DFT results

With transition-state theory on r2SCAN+rVV10, we obtain for Mo(CO)6 adsorbed on a full inhibitor layer of pivalic acid (bound by tBuCOOH + OH* → C5H9O2* + H2O; 3.6 per nm²), less one molecule per cell, on a-Al2O3 (7.2 OH/nm²) (1.11 nm² surface unit cell, gas-phase pressure of 10 Pa) (remark: not checked against measurements; one patch of a glass that a learned potential made; the slab has a lower form; with estimated vibrations) a log10 θ_eq of the intact molecule at 250 °C, neglecting reactions of -8.4. Calculations on an O atom (bonded to 1 Ga and 3 Zn at 1.97 to 2.05 Å) in amorphous indium gallium zinc oxide with an atomic ratio of In:Ga:Zn = 1:3:6 (pristine structure from quench run 4) with HSE06 on r2SCAN geometries (remark: such values missed their lab check; a learned potential made the glass) yield an oxygen-17 quadrupolar coupling C_Q of 1.54 MHz. Calculations on Cu migration by the vacancy mechanism in TiN (Fm-3m) (on Ti's site, paired with a vacancy of Ti) with optB86b-vdW on r2SCAN geometries (remark: the same calculation in r2SCAN missed its lab check) yield an E_a for diffusion at constant c_v of 2.96 eV. Calculations on HF-assisted hydrolysis of the Si–N bond in the silicon nitride cluster model Si(NHSiH3)2F-NHSiH3 in aqueous solution (3 additional explicit H₂O, etchant at 1 mol L⁻¹, associative reaction path) with ωB97M-V/SMD//B3LYP-D4 (remark: this method missed its lab check; ωB97M-V's Si-N barriers are far below those from measured etch rates) yield a gas-phase electronic contribution to the activation free energy at 25 °C of 99.9 kJ/mol, an implicit-solvent correction to the activation free energy at 25 °C of -16.6 kJ/mol, a zero-point vibrational energy (ZPVE) contribution to the Gibbs energy of activation at 25 °C of -20.7 kJ/mol, a thermal enthalpy contribution to the Gibbs free energy of activation at 25 °C of -2.6 kJ/mol and a contribution of the entropy of activation to ΔG‡ at 25 °C (−TΔS‡) of 4.7 kJ/mol. With r2SCAN on PBEsol geometries, we obtain for non-crystalline ZrSi2 (quenched from the melt) (remark: a learned potential made the glass) a density of states at the Fermi level of 0.41 states/(eV atom) and an energy above the Cmcm crystal of 0.310 eV/atom. With ωB97M-V//PBE0-D3(BJ) in PySCF, we obtain for the gas-phase reaction Cu3Cl3 → 3 CuCl (remark: not checked against measurements; unsure, as CCSD(T) disagrees) a 298 K dissociation enthalpy of 510.5 kJ/mol. With HSE06 ΔSCF on r2SCAN+rVV10 geometries, we obtain for a surface O atom (bonded to H, and to N of the adsorbate; accepting an H bond from O, donating an H bond to O; 0.5 Å above the adsorbate-free surface's top heavy atom) beside reacted NH (turned into H2NO (with OH from the slab, on Si)) on α-quartz SiO2(0001) with a geminal silanol surface concentration of 9.7 × 10¹⁴ cm⁻² (adsorption density 0.70 nm⁻²) (remark: its lab check passed, but had no case like this; other products may be lower) an O 1s BE (vs. E_vac of the adsorbate-free surface, one-point calibration to experiment) of 539.29 eV and an O 1s binding energy shift relative to the substrate peak of 1.31 eV. Calculations on the reaction O-[C6H11]* + MoO2Cl2 → O-MoOCl2(O[C6H11])* at a full inhibitor layer of 3-hexyne (bound by hexyne + H* → C6H11*; 2.7 per nm²) on a-TiO2 (4.1 OH/nm²) (1.46 nm² surface unit cell, gas-phase pressure of 10 Pa) with transition-state theory on optB88-vdW//r2SCAN+rVV10 (remark: not checked against measurements; an unconfirmed saddle; one patch of a glass that a learned potential made; the product can fall back, so it assumes a further step that takes 1 s; with estimated vibrations) yield a log10 of the net rate per site in s⁻¹ at 250 °C, ignoring competing reactions of -7.7, a log10 of the net rate per site in s⁻¹ at 400 °C, ignoring competing reactions of -9.0 and a log10 of the net rate per site in s⁻¹ at 550 °C, ignoring competing reactions of -9.8. With rev-vdW-DF2, we obtain for SiH adsorbed on Pt(111) (cell cross-section 1.29 nm^2) (remark: the surface itself rearranges; at best metastable in rev-vdW-DF2; may be far too high, as forms that rebuild the surface were set aside) a work function Φ at 9.3 nm⁻² of 4.39 eV, an average Bader charge per adsorbate at a coverage of 9.3 nm⁻² of 1.19 e, a work function Φ at 10.1 nm⁻² of 4.35 eV and an average Bader charge per adsorbate at a coverage of 10.1 nm⁻² of 1.19 e. With LC-ωPBE-D3(BJ)/SMD//B3LYP-D4, we obtain for the aqueous cleavage of the Si-O bond of Si(OH)2-O in the ring Si(OH)2O(SiH2O)3 (a cluster model of SiO2) by HF (3 additional explicit H₂O, etchant at 1 mol L⁻¹, associative reaction path) (remark: this method missed its lab check; the change with temperature is unreliable) a lg(k/s⁻¹) per bond from Eyring theory at 80 °C and c(etchant) = 1 mol/L of 2.7. Calculations on a shorted capacitor of wurtzite Al0.67Sc0.33N (0001) on Ti-ended TiN(111) and under Al(111) (8 cation planes thick, ordered alloy with zigzag chains of the rarer cation, rock-salt TiN and fcc Al strained to fit the film, abrupt single-domain model) with LDA on r2SCAN+rVV10 geometries (remark: not checked against measurements; the bottom electrode is strained by up to 5.6%; an electrode reconstructed; such voltages were far off in lab checks, mostly with the wrong sign) yield a built-in potential V_bi (n-type Schottky barrier at the top electrode minus that at the bottom, at D = 0) of -0.15 V. Calculations on gaseous IrI2⁻ (triplet, anion of: iridium diiodide) with ωB97M-V//ωB97X-D3(BJ) (remark: the singlet is spin-contaminated, so the true gap is probably about twice this) yield a singlet–triplet electronic energy gap (E_S − E_T) of 0.40 eV.